Calculated properties

CuIn5 in P4/mmm, tetragonal
functional: DFT (PBEsol)
remark: without LO-TO splitting
highest Γ-point phonon frequency: 129 1/cm

Bi2O2S in P-3m1, -2% biaxial strain in the (0001) plane
functional: HSE06 hybrid DFT
remark: without LO-TO splitting
highest Γ-point phonon frequency: 390 1/cm

Mg4BeSe2Te3 in Imm2, orthorhombic
functional: HSE06 hybrid DFT
remark: without LO-TO splitting
highest Γ-point phonon frequency: 457 1/cm

NaO3 in P2_1, monoclinic
functional: MACE-MPA-0 (machine-learned potential)
remark: without LO-TO splitting
highest Γ-point phonon frequency: 969 1/cm